Task: estimate the r²SCAN+rVV10 result for RbGdHgSe3 (Cmcm).
Answer: distance to the next valence band of its spin 0.03 eV

Task: estimate the r²SCAN+U result for MgMnF4 (C2/c).
Answer: distance to the next valence band of its spin 0.03 eV

Task: estimate the r²SCAN+rVV10 result for Ba2MnHfSe5 (Cmc21).
Answer: distance to the next valence band of its spin 0.00 eV

Task: estimate the r²SCAN+U+rVV10 result for Mg3NiCl8 (R-3m).
Answer: distance to the next valence band of its spin 0.15 eV

Q: What does r²SCAN+rVV10 give for KAgTcBr6 (P-31c)?
A: The distance to the next valence band of its spin is 0.00 eV.

Task: estimate the DFT-r2SCAN result for Na3Cr3GeSe8 (R-3m).
Answer: distance to the next valence band of its spin 0.00 eV

Task: estimate the r²SCAN+U result for RaMn(AsO4)2 (C2/m).
Answer: distance to the next valence band of its spin 0.10 eV

Q: What does DFT-r2SCAN give for Na2Ni2NpS4 (C2/m)?
A: The distance to the next valence band of its spin is 0.02 eV.

Task: estimate the r²SCAN+U result for CeAsO3 (P21/c).
Answer: distance to the next valence band of its spin 0.00 eV and distance to the valence top of the other spin 1.49 eV

Q: What does DFT-r2SCAN give for Rb2PbPu3O12 (R-3m)?
A: The distance to the next valence band of its spin is 0.39 eV.

Task: estimate the DFT-r2SCAN result for ordered Cs0.5Rb0.5HgF4 (I-4).
Answer: distance to the next valence band of its spin 0.16 eV

Q: What does DFT-r2SCAN give for CuCd(SeO3)2 (P21/c)?
A: The distance to the next valence band of its spin is 0.00 eV.

Q: What does r²SCAN+U give for Bi2NiRuO6 (P21/c)?
A: The distance to the next valence band of its spin is 0.00 eV.

Q: What does r²SCAN+rVV10 give for CaEu2I6 (P-31m)?
A: The distance to the next valence band of its spin is 0.00 eV and the distance to the valence top of the other spin is 2.46 eV.

Task: estimate the r²SCAN+U result for Sr3CaV4O12 (Cm).
Answer: distance to the next valence band of its spin 0.03 eV

Task: estimate the r²SCAN+U result for CaUO3 (Pmma).
Answer: distance to the next valence band of its spin 0.00 eV